Computed values

An inhibitor layer of FC6H4NH2 (bound by FC6H4NH2 → C6H5NF* + ½ H2) on pristine Cu(111) (supercell area of 1.48 nm²) was studied in rev-vdW-DF2//r2SCAN+rVV10 (remark: r2SCAN+rVV10 missed its lab check on layers' densities and losses), where its incremental reaction energy per molecule from 0 to 0.7 molecules per nm² equals -0.09 eV, its incremental reaction energy per molecule from 0.7 to 1.3 molecules per nm² equals -0.14 eV, its incremental reaction energy per molecule from 1.3 to 2 molecules per nm² equals -0.09 eV, its incremental reaction energy per molecule from 2 to 2.7 molecules per nm² equals -0.24 eV, its incremental reaction energy per molecule from 2.7 to 3.4 molecules per nm² equals -0.27 eV and its incremental reaction energy per molecule from 3.4 to 4 molecules per nm² equals -0.20 eV.

An inhibitor layer of ethanol (bound by EtOH + OH* → C2H5O* + H2O) on a-TiO₂ (4.1 OH/nm²) (supercell area of 1.46 nm²) was studied in ωB97M-V//r2SCAN+rVV10 (remark: r2SCAN+rVV10 missed its lab check on layers' densities and losses; one patch of a glass that a learned potential made; sensitive to the site), where its incremental reaction energy per molecule from 0 to 0.7 molecules per nm² equals -0.40 eV, its incremental reaction energy per molecule from 0.7 to 1.4 molecules per nm² equals -0.36 eV, its incremental reaction energy per molecule from 1.4 to 2 molecules per nm² equals -0.22 eV, its incremental reaction energy per molecule from 2 to 2.7 molecules per nm² equals -0.02 eV, its incremental reaction energy per molecule from 2.7 to 3.4 molecules per nm² equals 0.02 eV and its incremental reaction energy per molecule from 3.4 to 4.1 molecules per nm² equals 0.07 eV.

An inhibitor layer of FC6H4NH2 (bound by FC6H4NH2 + OH* → C6H5NF* + H2O) on a-Al₂O₃ (7.2 OH/nm²) (supercell area of 1.11 nm²) was studied in r2SCAN+rVV10 (remark: this method missed its lab check on layers' densities and losses; one patch of a glass that a learned potential made; the full layer is unfavourable at 200 °C and 100 Pa; the slab has a lower form), where its incremental reaction energy per molecule from 2.7 to 3.6 molecules per nm² equals 0.34 eV and its incremental reaction energy per molecule from 3.6 to 4.5 molecules per nm² equals 0.67 eV.

Within r2SCAN+rVV10 on rev-vdW-DF2 geometries, an ordered monolayer of the phosphonic acid C10H6F17O3P (R-PO(OH)2 → RPO3H* + H*, R = 1H,1H,2H,2H-perfluorodecyl, H* on a surface anion) on clean monoclinic HfO₂(001) (remark: not checked against measurements; a small difference, which magnifies errors; at one density or more, includes a rearrangement of the surface; at one density or more, protons moved, so the layer isn't quite the equation's product) is found to have a reaction energy ΔEr per molecule inserted into the monolayer (from 2.53 to 3.79 molecules/nm², negative if downhill) of -3.8 eV.